{"compound": "ordered Ba0.5Ca0.5TcO3", "space_group": "R32, #155", "method": "DFT-HSE06", "net magnetic moment μ [μB per atom]": 0.00}
{"compound": "TlBiSn2S6", "space_group": "Pmn21, #31", "method": "r2SCAN+rVV10", "net magnetic moment μ [μB per atom]": 0.00}
{"compound": "Y2O2Se", "space_group": "P-3m1", "method": "DFT-r2SCAN", "net magnetic moment μ [μB per atom]": 0.00}
{"compound": "Cd(VO)2(PO4)2", "space_group": "Fdd2, #43", "method": "r2SCAN+U", "remark": "the magnetic order is undecided", "net magnetic moment μ [μB per atom]": 0.13}
{"compound": "K2Pb2O3", "space_group": "I213", "method": "DFT-HSE06", "net magnetic moment μ [μB per atom]": 0.00}
{"compound": "Ba3MgRe2O9", "space_group": "P-3m1, #164", "method": "DFT-r2SCAN", "net magnetic moment μ [μB per atom]": 0.00}
{"compound": "hessite (disilver telluride)", "method": "r2SCAN+rVV10", "net magnetic moment μ [μB per atom]": 0.00}
{"compound": "CsInCl3", "space_group": "Fm-3m", "method": "DFT-r2SCAN", "net magnetic moment μ [μB per atom]": 0.00}